At the RPBE//rev-vdW-DF2 level, an adlayer of NH2 on Ir(211) (1.09 nm² cell) (remark: at best metastable in rev-vdW-DF2) shows an average formation energy per adsorbed species at 14.6 per square nanometre, relative to NH3 and H2 in the gas phase of 0.73 eV.
According to rev-vdW-DF2, rhodium (111) substrate carrying an adsorbed layer of atomic bromine (surface cell area 1.01 nm²) (remark: lies above a mixture of thinner and denser layers in rev-vdW-DF2) has an integral formation energy per adsorbate at 9.9 nm⁻², referred to gaseous Br2 of -1.36 eV.
At the rev-vdW-DF2 level, an adlayer of CH3CH(CH2)CH3 on Al/Rh-terminated RhAl(110) (1.01 nm² cell) (remark: not checked against measurements; the surface itself rearranges; at best metastable in rev-vdW-DF2; a forced packing, past saturation) shows an average formation energy per adsorbed species at 7.9 per square nanometre, relative to CH4 and H2 in the gas phase of 4.86 eV.
At the rev-vdW-DF2 level, an adlayer of atomic Co on Co/Si-terminated CoSi2(110) (1.21 nm² cell) (remark: not checked against measurements) shows an E_f per adsorbate at 0.8 nm⁻² (average, referenced to bulk Co) of -1.18 eV, an E_f per adsorbate at 2.5 nm⁻² (average, referenced to bulk Co) of -1.21 eV, an E_f per adsorbate at 4.9 nm⁻² (average, referenced to bulk Co) of -1.06 eV and an E_f per adsorbate at 23.9 nm⁻² (average, referenced to bulk Co) of 0.19 eV.